First-principles data

rev-vdW-DF2 gives a freestanding sheet of SnZrS4 [P2/m, no. 10] (1-layer-thick film) (remark: doubtful: the gap is so narrow that the bands may be inverted) a CBM effective mass of 0.37 m0.
PBEsol predicts that Ac4O4Br3Cl [I4mm, no. 107] has a CBM effective mass of 0.49 m0.
PBEsol predicts that InAlY2N4 [Pmm2, no. 25] has a CBM effective mass of 0.46 m0.
PBEsol gives Ca4AsSbO [I4mm, no. 107] a CBM effective mass of 0.23 m0.
PBEsol gives AlSc2GaO6 [R3, no. 146] a CBM effective mass of 0.59 m0.
PBEsol gives ZrHfGe2O8 [I-4, no. 82] a CBM effective mass of 0.77 m0.
r2SCAN+D3(BJ) predicts that BiSbSeTe2 [P2/m] has a CBM effective mass of 0.10 m0.
PBE+D3 gives Ga2BSbP2 [P1, no. 1] a CBM effective mass of 0.26 m0.